Calculated properties

Compound, System, Method, Remark, Result
amorphous SiO₂ surface with an OH density of 4.1 nm⁻², "reaction [C4H7O2]* + MoO2Cl2 → Cl* + [C4H7O2]MoO2Cl at a full inhibitor layer of butanoic acid (bound by nPrCOOH + OH* → C4H7O2* + H2O; 3.4 per nm²), less one molecule per cell,, supercell area 1.45 nm², p_gas = 10 Pa", transition-state theory on rev-vdW-DF2//r²SCAN+rVV10, "not checked against measurements; from a constrained structure, not a true saddle; one patch of a glass that a learned potential made; the separated products may be too high; the slab has a lower form; with estimated vibrations", "log10(r_net / s⁻¹) per site at 250 °C, competing reactions neglected -9.1; log10(r_net / s⁻¹) per site at 400 °C, competing reactions neglected -7.3; log10(r_net / s⁻¹) per site at 550 °C, competing reactions neglected -6.1"
bare (110) face of tungsten, "reaction AlMe2(OiPr) → AlMe(OiPr)* + Me* (AlMe2(OiPr) = isopropoxodimethylaluminium) at a full inhibitor layer of butanethiol (bound by BuSH → C4H9* + S* + ½ H2; 2.7 per nm²), supercell area 1.48 nm², p_gas = 10 Pa", transition-state theory on r²SCAN+rVV10, "not checked against measurements; from a constrained structure, not a true saddle; the inhibitors move aside, over an unknown barrier; the product can fall back, so it assumes a further step that takes 1 s; the top may be a constrained point on the way into the layer; with estimated vibrations", "log10(r_net / s⁻¹) per site at 150 °C, competing reactions neglected -4.6; log10(r_net / s⁻¹) per site at 250 °C, competing reactions neglected -6.7; log10(r_net / s⁻¹) per site at 350 °C, competing reactions neglected -8.2"
amorphous Al₂O₃ surface with an OH density of 7.2 nm⁻², "reaction C2H2N3* + H* → triazole at a full inhibitor layer of 1,2,4-triazole (bound by triazole + OH* → C2H2N3* + H2O; 2.7 per nm²), supercell area of 1.11 nm²", transition-state theory on rev-vdW-DF2//r²SCAN+rVV10, r2SCAN+rVV10 missed its lab check on layers' densities and losses; one patch of a glass that a learned potential made; the slab has a lower form; with estimated vibrations, "log10(r_net / s⁻¹) per site at 150 °C, competing reactions neglected -12.9; log10(r_net / s⁻¹) per site at 250 °C, competing reactions neglected -7.5; log10(r_net / s⁻¹) per site at 350 °C, competing reactions neglected -4.1; log10(r_net / s⁻¹) per site at 450 °C, competing reactions neglected -1.6"
bare (0001) face of ruthenium, "reaction [C4H10O3P]H* + Hf(NEtMe)4 → [C4H10O3P]Hf(NEtMe)3* + HNEtMe (Hf(NEtMe)4 = tetrakis(ethylmethylamido)hafnium) at a full inhibitor layer of butylphosphonic acid (bound by BuPO3H2 → PC4H10O3* + ½ H2; 5.7 per nm²), less one molecule per cell,, supercell area 1.57 nm², p_gas = 10 Pa", transition-state theory on optB88-vdW//r²SCAN+rVV10, "not checked against measurements; a chelated product may be lower; a higher saddle may lie on the way; a product has no bond to the surface, and might desorb; from a constrained structure, not a true saddle; the reference layer relaxed to a lower form; the separated products may be too high; with estimated vibrations", "log10(r_net / s⁻¹) per site at 150 °C, competing reactions neglected -17.7; log10(r_net / s⁻¹) per site at 250 °C, competing reactions neglected -15.7; log10(r_net / s⁻¹) per site at 350 °C, competing reactions neglected -14.2"